Calculated properties

Eu3Pt2 (R-3, no. 148) by r²SCAN → site moments (Pt) -0.09 μB
Fe2OF3 (Amm2, no. 38) by r2SCAN+U → site moments (O) 0.27 μB
RbWO(P2O7) (P21/c, no. 14) by r2SCAN+U → site moments (W) 0.35 μB
Tl2PuBr6 (P21/c, no. 14) by r2SCAN+U → site moments (Pu) 4.04 μB
Ni2Pt3Ag (P-3m1) by r²SCAN → site moments (Ni) 1.07 μB
LaAmN2 (R-3m, no. 166) by r²SCAN → site moments (La) 0.06 μB, site moments (Am) 5.54 μB, site moments (N) -0.25 μB
Mg30CoTiO32 (P4/mmm, no. 123) by r2SCAN+U → site moments (Co) 1.84 μB, site moments (Ti) 0.69 μB
Ba2HfVS6 (Fm-3m, no. 225) by r²SCAN → site moments (V) 1.16 μB, site moments (S) -0.05 μB